a HfZrRuCo(110) slab (F-43m, No. 216) (4.5 Å film) was studied in PET-OMat-S (machine-learned potential), where its surface energy equals 1.65 J/m².
Within hybrid DFT (HSE06), Ba<sub>2</sub>N<sub>6</sub>BrCl (Pm, No. 6) is found to have a calculated band gap of 5.36 eV.
a TiCoPtGa(100) slab (I-4m2, No. 119) (3.9 Å film) was studied in DFT (LDA), where its work function equals 4.41 eV.
Within DFT-PBEsol, Cr<sub>12</sub>Ga<sub>2</sub>Sn (I4/m, No. 87) is found to have an energy of formation of 0.05 eV per atom.
Within SevenNet-l3i5+D3(BJ) (machine-learned potential), a two-dimensional (2D) nanosheet of Sn<sub>3</sub>Ge<sub>2</sub>S<sub>5</sub>Se<sub>5</sub> (Cm, No. 8) (2 layers) is found to have a cleavage energy of 0.33 J/m².
V<sub>2</sub>Fe<sub>5</sub> (I4/mmm, No. 139) was studied in DFT-PBEsol, where its net moment equals 1.31 μB per atom.
Within DFT (r2SCAN), a Cu<sub>5</sub>Ge(100) slab (Cmmm, No. 65) (5.5 Å film) is found to have a surface energy of 1.49 J/m².
Within r²SCAN+rVV10, α-ZrNI (Pmmn, No. 59) is found to have a calculated band gap of 1.66 eV.
Within DFT-PBEsol, a ScAgSe<sub>2</sub>(001) slab (P2<sub>1</sub>2<sub>1</sub>2<sub>1</sub>, No. 19) (13.1 Å film) is found to have a calculated band gap of 0.60 eV.
Within DFT (LDA), the neutral Ag<sub>Au</sub> defect (next to 4 Ag and 8 Au) in Au<sub>4</sub>Ag (I4/mmm, No. 139) (25-atom cell, Ag-rich) (remark: doubtful: it includes the strain energy of another functional's geometry) is found to have a defect formation energy of -0.03 eV.
A neutral H interstitial in TaWIr6 (P-6m2) (24-atom cell, from the pure elements) was studied in DFT-PBEsol, where its defect formation energy equals 0.69 eV.
Within DFT (r2SCAN), the neutral Se<sub>Pb</sub> defect (site 1 of 2) in Pb<sub>6</sub>Se<sub>5</sub>Te (C2/m, No. 12) (36-atom cell, from the pure elements) (remark: doubtful) is found to have a defect formation energy of 2.17 eV.
A neutral Ge-on-Pb antisite in Ag2PbGeS4 (Ama2) (32-atom cell, from the pure elements) was studied in SCAN (remark: doubtful: it includes the strain energy of another functional's geometry), where its defect formation energy equals 1.15 eV.
Ni<sub>2</sub>Cu<sub>7</sub> (P-31m, No. 162) was studied in DFT (r2SCAN), where its lattice constant a equals 4.341 Å, its lattice constant c equals 6.151 Å, its density equals 9.301 g/cm³, its mean distance to the nearest neighbour equals 2.499 Å and its shortest distance between two atoms equals 2.498 Å.
Sb<sub>2</sub>Ga<sub>2</sub>O<sub>4</sub>SeS (I4mm, No. 107) was studied in DFT-PBEsol, where its density equals 5.848 g/cm³, its mean distance to the nearest neighbour equals 2.111 Å, its lattice constant a equals 5.287 Å, its lattice constant c equals 11.34 Å, its mean distance from S to its nearest neighbour equals 2.233 Å and its mean distance from Se to its nearest neighbour equals 2.320 Å.
The (110) surface of LaYPdCu (F-43m) (10.0 Å film) was studied in hybrid DFT (HSE06), where its calculated band gap equals 0.00 eV.